Simulation summary

Pb3SnSe4 (R-3m) by GW (G0W0@r²SCAN) → theoretical smallest direct gap 0.433 eV